{"formula": "Y2FeC", "sg": "No. 71", "case": "under biaxial strain of -1% in the (001) plane", "xc": "SOGGA", "net magnetization [μB/atom]": 0.2}
{"formula": "MoCoPt2", "sg": "No. 25", "case": "90° spiral magnetic order", "xc": "HSE06 hybrid DFT", "DOS near EF (about ±0.4 eV) [states/eV per atom]": 0.397, "maximum local spin moment [μB]": 2.390}
{"formula": "Cs2NaRhF6", "sg": "No. 225", "xc": "HSE06 hybrid DFT", "volume [Å3/atom]": 17}
{"formula": "Zn3In2Se6", "sg": "No. 146", "case": "[11-20] axis strained by +2.25%, remaining dimensions unchanged", "xc": "HSE06 hybrid DFT", "nearest-neighbor distance averaged over all atoms [angstrom]": 2.494, "minimum distance from Se to its nearest neighbors [angstrom]": 2.416, "maximum distance from Se to its first-shell neighbors [angstrom]": 2.645}
{"formula": "Ti3W3Al2C4", "sg": "No. 156", "case": "uniaxially strained by -1.6% along [0001]", "xc": "LAK", "DOS near EF (about ±0.4 eV) [states/eV per atom]": 0.357}
{"formula": "ZrIrSi", "sg": "No. 189", "xc": "DFT (PBEsol)", "DOS near EF (about ±0.2 eV) [states/eV per atom]": 0.310}
{"formula": "FeIr4In3", "sg": "No. 123", "case": "under biaxial strain of -2.4% in the (001) plane", "xc": "DFT-LDA", "calculated VBM–CBM gap [eV]": 0.0}
{"formula": "PbB2HfO6", "sg": "No. 148", "xc": "MACE-MPA-0 (machine-learned potential)", "C44 [GPa]": 34.55, "Hill-averaged Poisson ratio": 0.308, "polycrystalline longitudinal elastic wave velocity vl [km/s]": 5.011, "transverse sound velocity vt of the polycrystalline aggregate [km/s]": 2.642, "elastic Debye temperature θD [K]": 377.6}
{"formula": "barium zirconium selenide", "sg": "No. 140", "xc": "N12", "calculated Eg (direct) [eV]": 0.756}
{"formula": "YLuAl2O6", "sg": "P-3m1", "case": "+1% uniaxial strain along [1-100]", "xc": "PET-MAD-S 1.6 (machine-learned potential)", "strain energy per atom [meV atom⁻¹]": 0.681, "longitudinal stress in uniaxial tension (+) or compression (−) [GPa]": 1.877}
{"formula": "ordered Si0.4Ge0.6", "sg": "No. 160", "case": "external pressure of 3 GPa", "xc": "HSE06 hybrid DFT", "ΔV/V [%]": -3.284}
{"formula": "Ti2SSeTe2", "sg": "R3m", "xc": "r²SCAN+D3(BJ)", "density [g cm⁻³]": 5.346, "nearest-neighbor distance averaged over all atoms [angstrom]": 2.588, "lattice parameter a [angstrom]": 3.571, "c [angstrom]": 38.99, "mean distance d_avg of the 6 nearest atoms from the Ti site [angstrom]": 2.642}